First-principles data

- CoRu2Si6 (Immm): SCAN density of states within about 0.2 eV of the Fermi energy 0.290 states/eV per atom
- NaBa3N (P63/mmc): GGA-PBEsol density of states within about 0.2 eV of the Fermi energy 0.774 states/eV per atom
- TaMoS4, sheet, on the lattice of TaMoSe4: WC density of states within about 0.2 eV of the Fermi energy 0.384 states/eV per atom
- Hf5CAs4 (R-3m): GGA-PBE density of states within about 0.2 eV of the Fermi energy 0.376 states/eV per atom
- Sr2TiNbO6 (P4/mmm), +3% biaxial strain parallel to (001): GGA-PBE density of states within about 0.2 eV of the Fermi energy 0.228 states/eV per atom, strain energy E_s 23.63 meV atom⁻¹, mean biaxial stress (tension positive) 9.420 GPa
- FeCrB7C (Pm): GGA-PBEsol density of states within about 0.2 eV of the Fermi energy 0.368 states/eV per atom
- MgIrP2 (R3m), under 1 GPa pressure: GGA-PBE density of states within about 0.2 eV of the Fermi energy 0.489 states/eV per atom, mean Fermi velocity ⟨v_F⟩ 5.105 10⁵ m/s
- Pd5CoSi2Ge (Amm2): GGA-PBEsol density of states within about 0.2 eV of the Fermi energy 0.451 states/eV per atom
- rock-salt CdTe (Fm-3m), -4.5% biaxial strain in the (001) plane: PBE+D3(BJ) density of states within about 0.2 eV of the Fermi energy 0.345 states/eV per atom, mean Fermi velocity ⟨v_F⟩ 6.785 10⁵ m/s, strain energy E_s 48.51 meV atom⁻¹, mean biaxial stress (tension positive) -7.132 GPa
- LiAg2 (Fd-3m), +2% biaxial strain parallel to (001): WC density of states within about 0.2 eV of the Fermi energy 0.321 states/eV per atom
- MnGe4Se2Te3 (I4mm), -1% axial strain in the [001] direction: GGA-PBE (remark: doubtful) density of states within about 0.2 eV of the Fermi energy 0.078 states/eV per atom, spin polarization around the Fermi energy 30.68 %, strain energy E_s 0.652 meV atom⁻¹
- TiW (Cmmm), -3% (001) biaxial strain, out-of-plane dimension fixed: r2SCAN+rVV10 density of states within about 0.2 eV of the Fermi energy 1.243 states/eV per atom, mean Fermi velocity ⟨v_F⟩ 4.499 10⁵ m/s
- VS2 (P-3m1), with the lattice vectors of SnS2: GGA-PBEsol density of states within about 0.2 eV of the Fermi energy 1.144 states/eV per atom, mean Fermi velocity ⟨v_F⟩ 1.392 10⁵ m/s, spin polarization around the Fermi energy 89.09 %, largest atomic spin magnetic moment 1.203 μB
- Cu6GaBi (P-6m2), -0.5% biaxial strain in the (0001) plane: GGA-PBE density of states within about 0.2 eV of the Fermi energy 0.310 states/eV per atom, mean biaxial stress (tension positive) -0.416 GPa
- Cu2FCl (P4/mmm), under 8 GPa pressure: GGA-PBEsol (remark: doubtful) density of states within about 0.2 eV of the Fermi energy 0.038 states/eV per atom
- Ba2MgIrO6 (Fm-3m): GGA-PBEsol (remark: doubtful) density of states within about 0.2 eV of the Fermi energy 0.455 states/eV per atom, spin polarization around the Fermi energy 18.44 %